Computed values

When TiTaP₂ (P3̄m1) is calculated with DFT (r2SCAN), the resistivity × MFP, worst axis is 12.7 ×10⁻¹⁶ Ω m².